Calculated properties

compound; space group; system; method; formation energy [eV per atom]; experiment
NaNbN₂; R-3m; -; r2SCAN meta-GGA; -0.99; -
CaTa₂O₄; Pmm2; -; r2SCAN meta-GGA; -2.80; -
HfHg; P4/nmm; -; r2SCAN meta-GGA; -0.08; -
LuZrN2; P4/nmm; -; r2SCAN meta-GGA; -2.00; -
Ti₃RuO₈; Pmmm; -; r2SCAN meta-GGA; -2.77; -
MgRh₂Sn₂; P-3m1; -; r2SCAN meta-GGA; -0.54; -
Ti₅Ta; P6/mmm; -; GGA-PBEsol; 0.04; -
LuAlO₃ (lutetium orthoaluminate); R3c; -; r2SCAN meta-GGA; -3.56; -
Pt₂TlSi; Pmmn; -; GGA-PBEsol; -0.48; -
KTa₇Nb₂C₉; P4/mmm; -; r2SCAN meta-GGA; -0.55; -
RbNa2In(PO4)2; P-3; -; r2SCAN+rVV10; -2.42; -
Co3Ni4ZnGa4; Pmma; -; r2SCAN meta-GGA; -0.26; -
Mg₃₈GeO₄₀; P1; -; HSE06 hybrid DFT; -2.75; -
V₃MoN₅; P6₃mc; -; r2SCAN meta-GGA; -0.98; -
PbCdZn₄BeIn₈Se₂₀; P1; -; r2SCAN+rVV10; -0.68; -
Mg27Ni8TcO36; P4/mmm; -; r2SCAN+U; -2.57; -
CuMg₃₀BSe₃₂; C2; -; HSEsol; -1.31; -
RbNbMo₂Se₆; P-62m; -; r2SCAN+rVV10; -0.99; -
Cu3Mn2TaO6; C2/m; -; r2SCAN+U+rVV10; -1.78; -
YBi₂O₄I; P4/mmm; -; r2SCAN+rVV10; -2.15; -
Pa3Ge; P42/n; -; r2SCAN meta-GGA; -0.21; -
Mg2Pt2SnO6(OH)4; R-3; -; HSEsol; -1.39; -
Bi₂S₃ (bismuth sulphide); P-3c1; -; rev-vdW-DF2; -0.39; Bi2S3 (bismuthinite, Pnma): formation enthalpy = -34.2 kcal/mol
MnIrSe; F-43m; -; r2SCAN meta-GGA; -0.12; -
Sr₂IrTaO₆; P6₃/mmc; -; r2SCAN meta-GGA; -2.65; -
BeAs2O6; C2; -; r2SCAN meta-GGA; -1.64; -
Ta (elemental tantalum); P2/m; nonmagnetic calculation; r2SCAN meta-GGA; 0.06; -
RbGaSe₃; P2₁/c; -; r2SCAN+rVV10; -0.89; -
Ca3Ge2; P4/mbm; -; r2SCAN meta-GGA; -0.66; -
Na2CaRu4P4; I4/mmm; -; r2SCAN meta-GGA; -0.83; -
Ba₂Pt; P4₂/mnm; -; r2SCAN meta-GGA; -0.72; -
V₆O₇; R-3; -; r2SCAN meta-GGA; -2.42; -